1. HfO2(-111) (monoclinic, fluorinated, F coverage 18.3 nm⁻²), surface Hf atom (bonded to 3 O, 4 F and H; 2.2 Å below the adsorbate-free surface's top heavy atom) beside intact adsorbed SiHMe3, areal coverage of 0.76 per square nanometer: HSE06 ΔSCF on r2SCAN+rVV10 geometries (remark: its lab check passed, but had no case like this; the surface is metastable, as it has a lower form; its calibration, in a metal, may not carry over; a bond of the surface opens; less sure for a transition metal in a compound) core-level Hf 4f7/2 binding energy (from the vacuum level of the adsorbate-free surface, calibrated to one measured line) 24.76 eV